Computed values

α-quartz SiO2 in P3221, Au on Si's site, charge -1 by r2SCAN meta-GGA → Bader charge of Si (one atom 3.2 Å from the defect's centre) 3.21 e, Bader charge of O (one atom 3.3 Å from the defect's centre) -1.60 e, Bader charge of Si (one atom 3.7 Å from the defect's centre) 3.21 e, Bader charge of Si (one atom 3.8 Å from the defect's centre) 3.23 e, Bader charge of O (mean over 2 atoms 3.9 Å from the defect's centre) -1.62 e, Bader charge of Si (one atom 4.3 Å from the defect's centre) 3.22 e